Computed values

YSc2In3Se6 [C2/m] by WC → theoretical width of the largest electronic gap close to EF 0.327 eV, theoretical E_gap (HOMO-LUMO) 0.327 eV